| Formula | Symmetry | Theory | Result |
|---|---|---|---|
| Ti3InN | No. 63 | r2SCAN | average volume per atom 15.0 Å3/atom |
| TiV2B2C | No. 65 | r2SCAN | average volume per atom 9.4 Å3/atom |
| KC9 | No. 12 | r²SCAN+rVV10 | calculated electronic band gap 0.00 eV |
| RbAgV2Se4 | No. 166 | r2SCAN | calculated electronic band gap 0.27 eV |